| compound | symmetry | method | shear modulus G [GPa] | tensile modulus [GPa] |
|---|---|---|---|---|
| BaPt₃O₄ | Pm3̄n | r2SCAN | 74 | 196 |
| HoCuO₃ | Pnma | r²SCAN+U | 88 | 229 |